First-principles data

Hf$_{2}$TiTe$_{4}$ [No. 12] / r²SCAN+rVV10 / 5d orbital population per Hf atom (occupied states) 3.1 / centroid of the occupied Hf 5d PDOS (E$_{F}$ = 0) -2.87 eV / 3d orbital population per Ti atom (occupied states) 3.0 / centroid of the occupied Ti 3d PDOS (E$_{F}$ = 0) -1.61 eV / 5s orbital population per Te atom (occupied states) 1.7 / centroid of the occupied Te 5s PDOS (E$_{F}$ = 0) -12.07 eV
Na3Y3(BO3)4 [P63mc] / DFT-r2SCAN / main component V$_{zz}$ of the EFG tensor at Na -0.82 ×10²¹ V/m² / EFG asymmetry parameter η at the Na site 0.29 / magnitude of C$_{Q}$(Na) 2.06 MHz / highest ν$_{NQR}$(Na) 1.04 MHz / main component V$_{zz}$ of the EFG tensor at Y 7.33 ×10²¹ V/m² / EFG asymmetry parameter η at the Y site 0.64